Computed values

formula & space group & case & theory & remark & result & experiment \\
\hline
monoclinic Cd4Hg4S5Te3 & Pm & neutral vacant S site (site 4 of 5), 32-atom cell & HISS+SOC & - & calculated widest gap near the Fermi level 0.641 eV; calculated gap between filled and empty levels 0.641 eV & - \\
orthorhombic aluminum tetraoxycarbide & Cmc2_1 & Ge atom occupying a C lattice site, 1 in 6 & GGA-PBEsol & - & calculated widest gap near the Fermi level 2.653 eV; calculated gap between filled and empty levels 2.653 eV & - \\
orthorhombic CsFeF4 & Pbcm & - & HSE & not the ground state & calculated widest gap near the Fermi level 3.676 eV; calculated gap between filled and empty levels 3.676 eV; largest spin moment on one atom 4.375 μB & - \\
monoclinic InAlPSb & Cm & - & r²SCAN & - & calculated widest gap near the Fermi level 0.375 eV; calculated gap between filled and empty levels 0.375 eV & - \\
orthorhombic strontium stannate & C222_1 & neutral vacant O site (site 2 of 4), 40-atom cell & r²SCAN+D3(BJ) & - & calculated widest gap near the Fermi level 1.051 eV; calculated gap between filled and empty levels 1.051 eV & undoped SrSnO3 (perovskite, Pnma): optical gap = 4.06 eV \\
monoclinic barium titanate & P2_1/m & Y atom occupying a Ba lattice site, 1 in 6 & HSE & - & calculated widest gap near the Fermi level 3.835 eV; calculated gap between filled and empty levels 1.499 eV; net spin moment of the cell 1 μB; largest spin moment on one atom 0.596 μB & undoped BaTiO3 (P4mm): band gap = 3.25 eV \\
RbTlClBr & P4/mmm & neutral Cl-on-Br antisite, 32-atom cell & DSH & - & calculated widest gap near the Fermi level 5.022 eV; calculated gap between filled and empty levels 5.022 eV & - \\
hexagonal-diamond germanium & - & C substitutional, 1 in 48 & HSE & - & calculated widest gap near the Fermi level 0.252 eV; calculated gap between filled and empty levels 0.252 eV & - \\
tetragonal Ga2Al4P3Sb3 & P-4m2 & - & HSE & doubtful: differences from other cells or methods may come from unequal k-meshes, smearings or other settings & calculated widest gap near the Fermi level 1.136 eV; calculated gap between filled and empty levels 1.136 eV & - \\
trigonal Ge2As2Te5 & P-3m1 & - & PBE0-1/3 & - & calculated widest gap near the Fermi level 1.362 eV; calculated gap between filled and empty levels 1.362 eV & - \\
monoclinic thallium tetracyanoborate & C2/c & neutral interstitial Ar atom, 40-atom cell & HSE & - & calculated widest gap near the Fermi level 6.473 eV; calculated gap between filled and empty levels 6.473 eV & - \\
rhombohedral Ti2PtNiSi2 & R3m & Ta atom occupying a Ti lattice site (10-fold site), 1 in 8 & HSE & - & calculated widest gap near the Fermi level 1.150 eV; calculated gap between filled and empty levels 0.000 eV & - \\